Computed values

We ran PET-OMat-S (machine-learned potential) on a (100)-oriented tetragonal VGeSb surface [P4/nmm, No. 129] (7.2 Å film) and found that its surface energy σ is 1.2 J/m2.
When a (10-11)-oriented trigonal Al2PrSi2 surface [P-3m1, No. 164] (6.4 Å film) is calculated with PBEsol, the surface energy σ is 0.9 J/m2.
When a neutral indium monovacancy (next to 2 As and 2 Sb) in orthorhombic Ga3In2AsSb4 [Imm2, No. 44] (30-atom cell, from the pure elements) is calculated with r2SCAN+D3(BJ), the formation energy E_f is 2.8 eV.
We ran r2SCAN on a neutral mercury monovacancy (site 2 of 7) in monoclinic ZnHg7Se3Te5 [Cm, No. 8] (48-atom cell) and found that its average nearest-neighbor outward relaxation at the defect site is -0.148 Å and its greatest distance moved by any host atom is 0.301 Å.
We ran HSE06 on tellurium on the nickel site (site 1 of 2) in rhombohedral Ni4CaO8 [R-3m, No. 166] (1 in 8) and found that its net spin magnetisation per cell is 6 μB and its largest atomic spin magnetic moment is 1.743 μB.
When orthorhombic Al2Pt3Ni3 [Fmmm, No. 69] is calculated with HSE06 (remark: doubtful: the cell isn't fully relaxed), the ΔH_f is -0.8 eV/atom.
When titanium on the manganese site in monoclinic IrMnZr [C2/m, No. 12] (1 in 12) is calculated with PBEsol, the lattice parameter a is 8.712 Å, the b-axis lattice constant is 5.321 Å, the unit-cell edge length c is 4.876 Å, the doped-site bond distance d_avg, averaged over the 6 nearest neighbours is 2.545 Å and the atomic volume change ΔΩ/Ω_0 is 0.819 %.
When cubic InRhRuTi [F-43m, No. 216] is calculated with OFR2, the near-Fermi-level density of states (DOS, window half-width ≈ 0.4 eV) is 0.262 states/eV per atom.